HSE06 gives Mg$_2$Ge$_3$O$_8$ [Pmn2$_1$, No. 31] a net magnetic moment of 0.00 μB per atom.
r2SCAN+rVV10 predicts that Cs$_2$K$_2$MgIn$_2$As$_4$ [Pccm, No. 49] has a net magnetic moment of 0.00 μB per atom.
r2SCAN+rVV10 predicts that NaYP2S6 [C2] has a net magnetic moment of 0.00 μB per atom.
r²SCAN gives TmMoO$_4$Cl [C2/m, No. 12] (remark: 4f moments left out) a net magnetic moment of 0.00 μB per atom.